Computed values

* single Ta adatom at a close-packed step on vicinal V(110): transition-state theory on r2SCAN+rVV10 with PBEsol's prefactor (remark: this method missed its lab check on barriers; the adatom is metastable, as it's lower once it enters or rearranges the surface; the prefactor is assumed, and may be tenfold off) rate per path of descending the step by exchange (25 °C) 1.4e+08 s⁻¹, rate per path of descending the step by exchange (100 °C) 9.1e+08 s⁻¹, rate per path of descending the step by exchange (250 °C) 7.5e+09 s⁻¹, rate per path of descending the step by exchange (400 °C) 2.4e+10 s⁻¹
* isolated Pt adatom on Zr(0001) at an A step (square microfacet): transition-state theory on PBEsol (remark: the same calculation in r2SCAN+rVV10 missed its lab check on barriers; the prefactor is assumed, and may be tenfold off) rate per path of descending the step by exchange (25 °C) 3.9e+08 s⁻¹, rate per path of descending the step by exchange (100 °C) 2.2e+09 s⁻¹, rate per path of descending the step by exchange (250 °C) 1.6e+10 s⁻¹, rate per path of descending the step by exchange (400 °C) 4.8e+10 s⁻¹
* isolated In adatom on Ni(111) at an A step (square microfacet): transition-state theory on r2SCAN+rVV10 with RPBE's prefactor (remark: this method missed its lab check on barriers; the prefactor is assumed, and may be tenfold off) rate per path of descending the step by exchange (25 °C) 1.0 s⁻¹, rate per path of descending the step by exchange (100 °C) 250 s⁻¹, rate per path of descending the step by exchange (250 °C) 130000 s⁻¹, rate per path of descending the step by exchange (400 °C) 4.2e+06 s⁻¹
* a single Mg adatom at an A step (with a square microfacet) of Au(111): transition-state theory on r2SCAN+rVV10 (remark: this method missed its lab check on barriers; the adatom is metastable, as it's lower once it enters or rearranges the surface; the prefactor is assumed, and may be tenfold off; only a scale, as the barrier is under 3 kT) rate per path of descending the step by exchange (25 °C) 3.7e+11 s⁻¹, rate per path of descending the step by exchange (100 °C) 5.3e+11 s⁻¹, rate per path of descending the step by exchange (250 °C) 7.8e+11 s⁻¹, rate per path of descending the step by exchange (400 °C) 9.7e+11 s⁻¹
* single Pd adatom at a close-packed step on vicinal Ag(100): transition-state theory on RPBE with r2SCAN+rVV10's prefactor (remark: the same calculation in r2SCAN+rVV10 missed its lab check on barriers; the prefactor is assumed, and may be tenfold off) rate per path of descending the step by exchange (25 °C) 1.6e+06 s⁻¹, rate per path of descending the step by exchange (100 °C) 2.9e+07 s⁻¹, rate per path of descending the step by exchange (250 °C) 8e+08 s⁻¹, rate per path of descending the step by exchange (400 °C) 5e+09 s⁻¹
* isolated Mn atom adsorbed at the B-type ledge of Pt(111) (triangular microfacet geometry): transition-state theory on r2SCAN+rVV10 with PBEsol's prefactor (remark: this method missed its lab check on barriers; the slab's magnetism may be an artefact; the prefactor is assumed, and may be tenfold off) rate per path of descending the step by exchange (25 °C) 130 s⁻¹, rate per path of descending the step by exchange (100 °C) 16000 s⁻¹, rate per path of descending the step by exchange (250 °C) 3.5e+06 s⁻¹, rate per path of descending the step by exchange (400 °C) 7.2e+07 s⁻¹
* single Sn adatom at a close-packed step on vicinal Rh(100): transition-state theory on r2SCAN+rVV10 with PBEsol's prefactor (remark: this method missed its lab check on barriers; the program warned about an electronic state; the slab's magnetism may be an artefact; the prefactor is assumed, and may be tenfold off) rate per path of descending the step by exchange (25 °C) 2e-10 s⁻¹, rate per path of descending the step by exchange (100 °C) 5.7e-06 s⁻¹, rate per path of descending the step by exchange (250 °C) 0.67 s⁻¹, rate per path of descending the step by exchange (400 °C) 430 s⁻¹